Calculated properties

compound, space group, case, functional, remark, result
chalcopyrite LISe, -, (102) surface plane, r2SCAN+rVV10, -, surface energy per unit area 0.6 J/m^2
BiLiO2, "Ibam, orthorhombic", (010) surface plane, the study of adsorption in HSE06 (starting from r2SCAN+rVV10's structures), -, ΔE_ads(CO) at the HSE06 level -0.03 eV
IrY2O6, "P212121, orthorhombic", "neutral oxygen vacancy, O-rich growth conditions", r2SCAN, -, formation energy 2.4 eV
TlSc3O, "Pm-3m, cubic", -, r2SCAN+rVV10, -, formation energy per atom -1.6 eV per atom
W12HfSc7O48, "P1, triclinic", -, r2SCAN, -, volumetric mass density 4.57 g/cm3; atomization energy per atom 6.69 eV per atom
Ba16AsO15, "Im-3m, cubic", -, r2SCAN0, -, average volume per atom 22 Å³/atom
PrCsS2, "R-3m, rhombohedral", -, r2SCAN, -, average volume per atom 32 Å³/atom
Co5Ti6, "Cmmm, orthorhombic", -, r2SCAN, -, average volume per atom 14 Å³/atom
InRbSb, "C2/m, monoclinic", -, r2SCAN+rVV10, -, volumetric mass density 5.10 g/cm3; decomposition energy ΔEd (compound minus competing phases) -37 meV/atom; atomization energy per atom 2.60 eV per atom
BeZn3O4, "I-42m, tetragonal", (110) surface plane, r2SCAN, -, surface energy per unit area 1.2 J/m^2
Ti6O, P-31c, -, r2SCAN, −4.47 eV on another face, DFT-r2SCAN CO adsorption energy -3.838 eV
SnZr2N, "P63/mmc, hexagonal", -, HSE06, -, calculated electronic band gap 0.0 eV